First-principles data

[PET-OMat-S (machine-learned potential)] Fe7Ge in I4/mmm: atomic volume = 12.0 A^3/atom
[SevenNet-0 (machine-learned potential)] PbSi5 in Fmm2, -2% uniaxial strain along [100]: atomic volume = 25.4 A^3/atom